{"formula": "Ru(tmm)(CO)3 adsorbed on Ru(0001) precovered with 7.5 CO per nm²", "case": "1.59 nm² cell, tmm: trimethylenemethane", "xc": "rev-vdW-DF2", "max. C-C bond length (adsorbate) [Å]": 1.49, "d_max(C-O) within the adsorbate [Å]": 1.25}